NH$_3$* on Ru(0001) with C5H5 preadsorbed at 1.3 nm⁻², 1.59 nm² cell by rev-vdW-DF2 => shortest bond from adsorbate N to surface Ru 2.20 Å, N-H bond length within the adsorbate 1.02 Å
OH-terminated amorphous SiO$_2$ (4.1 OH nm⁻²), reaction O-H* + Hf(OtBu)4 → O-Hf(OtBu)3* + tBuOH (Hf(OtBu)4 = tetrakis(tert-butoxo)hafnium) at a full inhibitor layer of trimethoxy(propyl)silane (bound by Si(nPr)(OMe)3 + H* → SiC5H13O2* + CH4O; 2.8 per nm²), 1.45 nm² cell, gas at 10 Pa by transition-state theory on optB88-vdW//r²SCAN+rVV10 (remark: not checked against measurements; from a constrained structure, not a true saddle; one patch of a glass that a learned potential made; the final products' energy is unknown; the slab has a lower form; with estimated vibrations) => log10 of the net rate per site in s⁻¹, ignoring competing reactions (150 °C) -51.2, log10 of the net rate per site in s⁻¹, ignoring competing reactions (250 °C) -43.0, log10 of the net rate per site in s⁻¹, ignoring competing reactions (350 °C) -37.4
OH-terminated amorphous HfO$_2$ (6.7 OH nm⁻²), reaction SiMe3(OMe) → SiMe3* + OMe* (with further changes of bonds; SiMe3(OMe) = methoxytrimethylsilane), 1.19 nm² cell, gas at 10 Pa by transition-state theory on ωB97M-V//r²SCAN+rVV10 (remark: r2SCAN+rVV10 missed its lab check on sticking probabilities; a lower path may exist; one patch of a glass that a learned potential made; with estimated vibrations) => log10 of the rate constant of the reaction from the adsorbed state in s⁻¹ (250 °C) -2.2
reaction AlH(Me-amd)* → AlH* + Me-amd* on Al-terminated θ-CuAl2(001), Me-amd: N,N'-dimethylacetamidinate by r²SCAN+rVV10//rev-vdW-DF2 (remark: the same calculation in rev-vdW-DF2 missed its lab check) => activation barrier from the adsorbed reactant 0.54 eV
a-Si$_3$N$_4$ with an areal density of 4.3 per nm² for NH$_2$ and 4.3 per nm² for NH, reaction N-H* + MoO2Cl2 → N-MoO2Cl* + HCl at a full inhibitor layer of pinacolborane (bound by HBpin + H* → BC6H12O2* + H2; 1.7 per nm²), 1.16 nm² cell by r²SCAN+rVV10 (remark: an unconfirmed saddle; one patch of a glass that a learned potential made; the slab has a lower form) => reacting Mo-N distance at the transition state 2.10 Å, reacting N-H distance at the transition state 1.71 Å, reacting Mo-Cl distance at the transition state 2.77 Å, reacting H-Cl distance at the transition state 1.38 Å
the gas-phase reaction TaI5 + H2S → TaI4(SH) + HI by transition-state theory on ωB97M-V//PBE0-D3(BJ) (remark: not checked against measurements; the barrier from the reactants' complex may be much higher) => log10 of the rate per molecule in s⁻¹ under 100 Pa of the co-reactant (200 °C) -0.9, log10 of the rate per molecule in s⁻¹ under 100 Pa of the co-reactant (300 °C) -0.3, log10 of the rate per molecule in s⁻¹ under 100 Pa of the co-reactant (400 °C) 0.1
one Al atom on free-standing single-layer trigonal-prismatic (1H) MoS$_2$ with one top-face S vacancy, at 2% biaxial tensile strain by HSE06+rVV10 on r²SCAN+rVV10 geometries (remark: the same calculation in r2SCAN+rVV10 missed its lab check) => binding energy (at its deepest site, against the free atom, positive if bound) 3.51 eV, energy relative to the free atom (at the transition state for passing through) -0.57 eV, energy relative to an adatom on the pristine sheet (at its deepest site) -1.48 eV, energy relative to an adatom on the pristine sheet (at the transition state for passing through) 1.46 eV
amorphous form of InGaZnO$_4$, O atom (bonded to 1 In, 2 Ga and 1 Zn; 3.82 Å from the defect) at interstitial H (charge -1; as H on metal; nearest metals Zn at 1.7 Å, Ga at 1.9 Å, In at 3.0 Å, In at 3.3 Å and Zn at 3.4 Å) by r2SCAN meta-GGA (remark: such values missed their lab check; a learned potential made the glass; usually not the lowest form at this charge) => quadrupole coupling C_Q of ¹⁷O -2.36 MHz, field-gradient asymmetry η 0.37
the reaction cyclo[C(C)CHCHCHCHCH]* → CHCHCHCHCHCC* on Mo(110) by rev-vdW-DF2 (remark: not checked against measurements) => reaction energy (each species adsorbed separately) -0.31 eV
hafnon (HfSiO$_4$), N at the O position, charge 0, spin 1/2, about Cs symmetry, nucleus: O with 1 Si at 1.63 Å and 2 Hf at 2.11 to 2.28 Å, 2.82 Å from the atom with the most spin, mean of 2 alike by HSE06 hybrid DFT => isotropic ¹⁷O hyperfine coupling a -7.99 MHz, axial ¹⁷O hyperfine coupling b (A∥ = a + 2b) -3.74 MHz, net spin on the atom (in its Voronoi cell) 0.021 electrons, net s spin on the atom (in its PAW sphere) 0.001 electrons, net p spin on the atom (in its PAW sphere) 0.017 electrons
Y-Zn compound YZn$_5$ [P6/mmm], r2SCAN structure by HSE06 + Boltzmann transport with a constant mean free path (remark: not checked against measurements) => transverse orbital magnetoresistance Δρ/ρ (averaged over three axes, with field times mean free path at 100 T nm) 2.3 %, transverse orbital magnetoresistance Δρ/ρ (averaged over three axes, with field times mean free path at 1000 T nm) 48 %, longitudinal orbital magnetoresistance Δρ/ρ (averaged over three axes, with field times mean free path at 100 T nm) 1.1 %, longitudinal orbital magnetoresistance Δρ/ρ (averaged over three axes, with field times mean free path at 1000 T nm) 19 %
Pt (111), bare, reaction MoCl5 → MoCl5* (between the inhibitors) at a full inhibitor layer of trimethoxy(propyl)silane (bound by Si(nPr)(OMe)3 → SiC6H15O3* + ½ H2; 1.8 per nm²), 1.67 nm² cell by rev-vdW-DF2//r²SCAN+rVV10 (remark: not checked against measurements; its electronic state is in doubt; the inhibitors move aside, over an unknown barrier) => reaction energy (from the separated reactants to the adsorbed products) -1.29 eV